Calculated properties

At the r²SCAN+U level, Cl6In2PuTl [P21/c, #14] shows an average Bader volume of Tl of 33.4 Å3, an average Bader volume of In of 32.0 Å3, an average Bader volume of Pu of 20.5 Å3 and an average Bader volume of Cl of 33.9 Å3.
At the r²SCAN level, As2O8TlY [I-4m2, #119] shows an average Bader volume of Tl of 14.3 Å3, an average Bader volume of Y of 11.8 Å3, an average Bader volume of As of 7.8 Å3 and an average Bader volume of O of 14.5 Å3.
According to r²SCAN+rVV10, Sr3Pd4Sb4 [Immm] has an average Bader volume of Sr of 19.7 Å3, an average Bader volume of Pd of 24.6 Å3 and an average Bader volume of Sb of 29.9 Å3.
According to r²SCAN+rVV10, K2NpS4 [I4/mmm, #139] has an average Bader volume of K of 22.6 Å3, an average Bader volume of Np of 16.9 Å3 and an average Bader volume of S of 34.6 Å3.
At the r²SCAN level, LiNO3 [R-3c, #167] shows an average Bader volume of Li of 3.2 Å3, an average Bader volume of N of 5.2 Å3 and an average Bader volume of O of 12.9 Å3.
According to r²SCAN+rVV10, CdSTe4Zn4 [Imm2, #44] has an average Bader volume of Cd of 22.4 Å3, an average Bader volume of Zn of 16.3 Å3, an average Bader volume of Te of 39.4 Å3 and an average Bader volume of S of 28.5 Å3.
At the r²SCAN level, Ge2LaRuSi [I4mm, #107] shows an average Bader volume of La of 21.2 Å3, an average Bader volume of Ru of 20.4 Å3, an average Bader volume of Ge of 18.4 Å3 and an average Bader volume of Si of 18.3 Å3.
According to r²SCAN, Ti2Mn2Ir2AlSi [P-4m2] has an average Bader volume of Ti of 8.7 Å3, an average Bader volume of Mn of 12.6 Å3, an average Bader volume of Ir of 22.8 Å3, an average Bader volume of Al of 5.3 Å3 and an average Bader volume of Si of 11.8 Å3.
According to r²SCAN, CoFeIn2Ir2Ti2 [P-4m2, #115] has an average Bader volume of Ti of 9.7 Å3, an average Bader volume of Fe of 13.6 Å3, an average Bader volume of Co of 13.7 Å3, an average Bader volume of Ir of 22.4 Å3 and an average Bader volume of In of 15.1 Å3.
At the r²SCAN level, Ga8Ir2Rh [C2/m, #12] shows an average Bader volume of Rh of 18.4 Å3, an average Bader volume of Ir of 21.5 Å3 and an average Bader volume of Ga of 15.0 Å3.
At the r²SCAN level, IrNbNi2 [Pmmn, #59] shows an average Bader volume of Nb of 11.9 Å3, an average Bader volume of Ni of 11.3 Å3 and an average Bader volume of Ir of 17.8 Å3.
According to r²SCAN+U, EuUO3 [Pnma] has an average Bader volume of Eu of 18.3 Å3, an average Bader volume of U of 17.1 Å3 and an average Bader volume of O of 14.6 Å3.
At the r²SCAN+rVV10 level, Na2Se4SmTb [P2/m, #10] shows an average Bader volume of Na of 9.5 Å3, an average Bader volume of Sm of 18.3 Å3, an average Bader volume of Tb of 16.9 Å3 and an average Bader volume of Se of 37.8 Å3.
According to r²SCAN+rVV10, C14H30O22S2Zn [P-1, #2] has an average Bader volume of Zn of 8.8 Å3, an average Bader volume of H of 2.6 Å3, an average Bader volume of C of 9.3 Å3, an average Bader volume of O of 17.7 Å3 and an average Bader volume of S of 5.2 Å3.
According to r²SCAN, CrRhIr2 [Amm2] has an average Bader volume of Cr of 9.0 Å3, an average Bader volume of Rh of 14.0 Å3 and an average Bader volume of Ir of 15.8 Å3.
According to r²SCAN, Ag2Pd6S [Fm-3m, #225] has an average Bader volume of Pd of 16.4 Å3, an average Bader volume of Ag of 17.1 Å3 and an average Bader volume of S of 11.7 Å3.